First-principles data

At the DFT (r2SCAN) level, GaRu4Hf3 (Pmmm) shows a unscreened plasma energy of free electrons of 4.20 eV, a least unscreened plasma energy over polarisations of 3.50 eV, a lowest plasmon of 16.23 eV, a sunlight absorbed by an opaque piece of 50 %, a daylight through a 10 nm film of 24 % and a width of hyperbolic range of 0.00 eV.